First-principles data

r²SCAN+rVV10 gives trimethylaluminium adsorbed on a full inhibitor layer of bis(dimethylamino)dimethylsilane (bound by SiMe2(NMe2)2 + H* → SiC4H12N* + C2H7N; 2.1 per nm²), less one molecule per cell, on amorphous SiO₂ surface with an OH density of 4.1 nm⁻² (1.45 nm² periodic slab model) (remark: one patch of a glass that a learned potential made; the reference layer relaxed to a lower form; the slab has a lower form) a shortest Al–N distance between the molecule and an inhibitor (Al in the molecule, N in the inhibitor) of 2.08 Å, a height of the precursor's Al relative to the undisturbed layer's topmost non-H atom of 0.8 Å and a net Bader charge of the adsorbed molecule of 0.01 e.
r²SCAN+rVV10 gives isopropoxodimethylaluminium adsorbed on a full inhibitor layer of (dimethylamino)trimethylsilane (bound by SiMe3(NMe2) → SiC5H14N* + ½ H2; 1.9 per nm²) on Ru(0001) (clean surface) (1.57 nm² periodic slab model) (remark: the inhibitors move aside, over an unknown barrier) a shortest Al–N distance between the molecule and an inhibitor (Al in the molecule, N in the inhibitor) of 2.09 Å, a height of the precursor's Al relative to the undisturbed layer's topmost non-H atom of 0.9 Å and a net Bader charge of the adsorbed molecule of -0.03 e.